DFT results

We ran MACE-MPA-0 (machine-learned potential) on α-tin monosulfide (biaxially strained by -3% in the (001) plane) (remark: without LO-TO splitting) and found that its highest optical phonon frequency at Γ is 277 cm-1. When MgCdSTe (R3m) is calculated with DFT-r2SCAN (remark: without LO-TO splitting), the highest optical phonon frequency at Γ is 269 cm-1. When bcc sulfur hexafluoride (pressurized to 4 GPa) is calculated with PBEsol+D3(BJ) (remark: without LO-TO splitting), the highest optical phonon frequency at Γ is 882 cm-1. We ran HSE06+D3(BJ) on NbOIBr2 (C2) (remark: without LO-TO splitting) and found that its highest optical phonon frequency at Γ is 649 cm-1. When AuCu4Sn (F-43m) is calculated with PET-MAD-S 1.6 (machine-learned potential) (remark: without LO-TO splitting), the highest optical phonon frequency at Γ is 311 cm-1. We ran DFT-r2SCAN on Hf2TiN2 (R-3m) (remark: without LO-TO splitting) and found that its highest optical phonon frequency at Γ is 515 cm-1. We ran SevenNet-l3i5 (machine-learned potential) on BaHBrCl (Pm) (remark: without LO-TO splitting) and found that its highest optical phonon frequency at Γ is 4383 cm-1. We ran PET-OMAD-S (machine-learned potential) on AlIn5N6 (R3) (remark: without LO-TO splitting) and found that its highest optical phonon frequency at Γ is 618 cm-1. We ran DFT-r2SCAN on Al4NPAs2 (P-42m) (biaxially strained by +2% in the (001) plane) (remark: without LO-TO splitting) and found that its highest optical phonon frequency at Γ is 485 cm-1. When CsLaS2 (R3m) is calculated with DFT-PBEsol (remark: without LO-TO splitting), the highest optical phonon frequency at Γ is 239 cm-1. When SrAlPt2Sn (I-4m2) is calculated with DFT-PBEsol (remark: without LO-TO splitting), the highest optical phonon frequency at Γ is 249 cm-1. We ran DFT-PBEsol on C15 TiCo2 (Fd-3m) (remark: without LO-TO splitting) and found that its highest optical phonon frequency at Γ is 393 cm-1. We ran DFT-PBEsol on ScCuSe2 (C2/m) (remark: without LO-TO splitting) and found that its highest optical phonon frequency at Γ is 267 cm-1. When SrCa4O5 (C2/m) (-1.6% biaxial strain in the (001) plane) is calculated with DFT-r2SCAN (remark: without LO-TO splitting), the highest optical phonon frequency at Γ is 483 cm-1. When CsCaCO3F (P-6m2) (on the lattice of CsPbCO3F) is calculated with DFT-PBEsol (remark: without LO-TO splitting), the highest optical phonon frequency at Γ is 1423 cm-1. When α-bismuth oxide is calculated with DFT-r2SCAN (remark: without LO-TO splitting), the highest optical phonon frequency at Γ is 543 cm-1.